crystal & system & method & remark & result \\
\hline
surface reaction Ti(CH₃)Cl₃* + AlCl₃* ⟶ Ti(CH₃)Cl₂* + AlCl₄* on the Al-terminated Al₃Ti(110) slab & - & harmonic transition-state theory on r²SCAN+rVV10//rev-vdW-DF2 & the same calculation in rev-vdW-DF2 missed its lab check on barriers; may include the slab's own magnetism; further bonds break past the saddle & log10 of the reverse rate constant in s⁻¹ at 300 °C, per site at unit coverages 10.1 \\
the reaction HCOOH* → HCO* + OH* on Ir(111) precovered with 1.9 hfac per nm² & 1.61 nm² cell, hfac: hexafluoroacetylacetonate & harmonic transition-state theory on rev-vdW-DF2 & this method missed its lab check on clean surfaces' barriers; the layer rearranges into a higher form than its reference, and a lower one may exist & log10 of the reverse rate constant in s⁻¹ at 300 °C, per site at unit coverages 9.2 \\
reaction Rh(EtCp)(CO)2* + H* → Rh(CO)2* + EtCpH* on Rh(111) & EtCpH: 1-ethylcyclopentadiene & harmonic transition-state theory on r²SCAN+rVV10//rev-vdW-DF2 & the same calculation in rev-vdW-DF2 missed its lab check on barriers; a ligand is bound by another atom than usual; the path may rise further; only an estimate, as no saddle converged; the slab's lower magnetic state isn't used & log10 of the reverse rate constant in s⁻¹ at 300 °C, per site at unit coverages 2.4 \\
the reaction SiH2I2* → SiHI2* + H* on Si-terminated NbSi2(10-12) precovered with 3.9 N(CH3)2 per nm² & 1.53 nm² cell & harmonic transition-state theory on rev-vdW-DF2 & this method missed its lab check on clean surfaces' barriers; the surface itself rearranges; a bond is so stretched that an adsorbate may be little more than its pieces; the layer rearranges into a higher form than its reference, and a lower one may exist; an adsorbed state may be short-lived; only an estimate, as no saddle converged & log10 of the reverse rate constant in s⁻¹ at 300 °C, per site at unit coverages 2.4 \\
dissociation of adsorbed CH$_{3}$CH$_{2}$OH into adsorbed CH$_{3}$CH$_{2}$O and H on CH$_{3}$-precovered Ru(0001) (5.9 CH$_{3}$ per nm²) & simulation cell of 1.02 nm² in the surface plane & harmonic transition-state theory on RPBE//rev-vdW-DF2 & - & log10 of the reverse rate constant in s⁻¹ at 300 °C, per site at unit coverages 2.0 \\
reaction Ni(tmeda)(CH3)Cl* + H* → Ni(tmeda)Cl* + CH4* on Al-terminated NiAl(100) & tmeda: tetramethylethylenediamine & harmonic transition-state theory on r²SCAN+rVV10//rev-vdW-DF2 & the same calculation in rev-vdW-DF2 missed its lab check on barriers & log10 of the reverse rate constant in s⁻¹ at 300 °C, per site at unit coverages -4.7 \\
Cl transfer from adsorbed SiH$_{3}$Cl to the surface, leaving adsorbed SiH$_{3}$, on Si-terminated C54-TiSi$_{2}$(111) already bearing 3.7 N(CH$_{3}$)$_{2}$ per square nanometer & simulation cell of 1.36 nm² in the surface plane & harmonic transition-state theory on rev-vdW-DF2 & this method missed its lab check on clean surfaces' barriers; the layer rearranges into a higher form than its reference, and a lower one may exist & log10 of the reverse rate constant in s⁻¹ at 300 °C, per site at unit coverages 4.2; log10 of the probability of reaction per impinging gas molecule at 300 °C, provided the layer does not block it -8.2 \\
reaction Mo((CH3)3CN)2Cl* + Al(CH3)3Cl* → Mo((CH3)3CN)2(CH3)Cl* + Al(CH3)2Cl* on Mo(110) & - & harmonic transition-state theory on r²SCAN+rVV10//rev-vdW-DF2 & the same calculation in rev-vdW-DF2 missed its lab check on barriers; a ligand is bound by another atom than usual; the path may rise further; only an estimate, as no saddle converged; further bonds break past the saddle & log10 of the reverse rate constant in s⁻¹ at 300 °C, per site at unit coverages -1.6 \\
SiH$_{2}$Cl$_{2}$* → SiH$_{2}$Cl* + Cl* over RuSi(110) in the CsCl structure type, Ru/Si-terminated, carrying 2.1 TMM/nm² & 0.97 nm² cell, tmm: trimethylenemethane & harmonic transition-state theory on RPBE//rev-vdW-DF2 & the barrier may be far too high, as the path may not begin at the reactant's lowest pose & log10 of the reverse rate constant in s⁻¹ at 300 °C, per site at unit coverages 0.4; log10 of the probability of reaction per impinging gas molecule at 300 °C, provided the layer does not block it -10.6 \\
elementary step CH$_{3}$CH(CH$_{2}$)O* → CH$_{3}$CHCH$_{2}$* + O* at the Si/Ti-terminated (0001) surface of Ti$_{5}$Si$_{3}$ & - & harmonic transition-state theory on optB88-vdW//rev-vdW-DF2 & the same calculation in rev-vdW-DF2 missed its lab check on barriers; the program warned about an electronic state; an adsorbed atom has sunk below the surface; no saddle, as the path falls straight to the products & log10 of the reverse rate constant in s⁻¹ at 300 °C, per site at unit coverages -10.7 \\
decomposition of SiHCl$_{3}$* to SiHCl$_{2}$* + Cl* over silicon-terminated tetragonal MoSi$_{2}$(112) with preadsorbed bromine (6.5 atoms/nm²) & simulation cell of 1.24 nm² in the surface plane & harmonic transition-state theory on optB88-vdW//rev-vdW-DF2 & the same calculation in rev-vdW-DF2 missed its lab check on clean surfaces' barriers; the surface itself rearranges; the layer rearranges into a higher form than its reference, and a lower one may exist; the layer has a lower arrangement that the search missed; the barrier may be too high, as the path starts above the reactants' lowest state; counts from the reactant's rearranged layer; the top may be too high, as its layer is in a higher form than the reactant's & log10 of the reverse rate constant in s⁻¹ at 300 °C, per site at unit coverages -5.0 \\
SiH$_{3}$Cl* → SiH$_{3}$* + Cl* step on a CoSi(100) slab with Co/Si termination and 1.3 iPr-amd per nm² already adsorbed & 1.56 nm² cell, iPr-amd: N,N'-diisopropylacetamidinate & harmonic transition-state theory on r²SCAN+rVV10//rev-vdW-DF2 & the same calculation in rev-vdW-DF2 missed its lab check on clean surfaces' barriers; the barrier may be too high, as the path starts above the reactants' lowest state; the slab's lower magnetic state isn't used & log10 of the reverse rate constant in s⁻¹ at 300 °C, per site at unit coverages 4.8; log10 of the probability of reaction per impinging gas molecule at 300 °C, provided the layer does not block it 0.0 \\
Si$_{2}$H$_{6}$* → SiH$_{3}$SiH$_{2}$* + H* elementary reaction on Si-terminated PtSi ((011) facet, axes b < a < c) with an Pt precoverage of 17.7 per nm² & simulation cell of 1.58 nm² in the surface plane & harmonic transition-state theory on RPBE//rev-vdW-DF2 & a pose with a barely broken bond is lower; an adsorbed state may be short-lived; no saddle, as the path falls straight to the products; may be too fast, as any rise to the separated fragments isn't counted; a reactant or product has no intact minimum & log10 of the reverse rate constant in s⁻¹ at 300 °C, per site at unit coverages -0.7 \\
the reaction HfCp2N* → HfCp2* + N* on Hf/N-terminated HfN(100) & - & harmonic transition-state theory on RPBE//rev-vdW-DF2 & the barrier may be far too high, as the path may not begin at the reactant's lowest pose & log10 of the reverse rate constant in s⁻¹ at 300 °C, per site at unit coverages 8.3 \\
CHN(C)CHCHN* dissociation into CHCHN* and CHNC* on the Co/Si-terminated CoSi$_{2}$(110) surface & - & harmonic transition-state theory on optB88-vdW//rev-vdW-DF2 & the same calculation in rev-vdW-DF2 missed its lab check on barriers; the barrier may be far too high, as the path may not begin at the reactant's lowest pose & log10 of the reverse rate constant in s⁻¹ at 300 °C, per site at unit coverages 3.0 \\
reaction Ta(NH2)Cp(CO)2* → TaCp(CO)2* + NH2* on N-terminated ε-TaN(10-11) & - & harmonic transition-state theory on rev-vdW-DF2 & this method missed its lab check on barriers; a pose with a barely broken bond is lower; further bonds break past the saddle & log10 of the reverse rate constant in s⁻¹ at 300 °C, per site at unit coverages 2.5 \\